| Crystal | Symmetry | Functional | Remark | Pugh ratio (K/G) | Compressional wave velocity [km s⁻¹] | Transverse acoustic velocity [km s⁻¹] | Mean sound speed [km s⁻¹] | Debye temperature TD [K] | Lower limit of lattice thermal conductivity [W/(m·K)] |
|---|---|---|---|---|---|---|---|---|---|
| Mg₃Ru₂Y₄ | P2/m | r²SCAN | metallic, and in good metals electrons carry most of the heat | 2.02 | 4.24 | 2.32 | 2.58 | 263 | 0.58 |